Computed values

Formula & Symmetry & Functional & Shear modulus of elasticity [GPa] & E [GPa] & Poisson's coefficient ν & Crystal density [g cm⁻³] & Bulk modulus B [GPa] & Universal elastic anisotropy (A$_{U}$) \\
\hline
orthorhombic ScB$_{2}$C & Pbam, orthorhombic & r2SCAN meta-GGA & 164 & 386 & 0.18 & 3.51 & 188 & 0.61 \\
NaLiHSiB3O8 & P21/c & r2SCAN meta-GGA & 37.7 & 92.8 & 0.23 & 2.47 & 56.9 & 0.87 \\
orthorhombic HfZr$_{2}$NiIr$_{2}$Al$_{3}$ & Amm2, orthorhombic & r2SCAN meta-GGA & 69.2 & 183 & 0.32 & 9.77 & 170 & 1.8 \\
orthorhombic YNi$_{3}$Zn$_{2}$ & Cmmm, orthorhombic & r2SCAN meta-GGA & 59.9 & 156 & 0.30 & 7.64 & 133 & 0.11 \\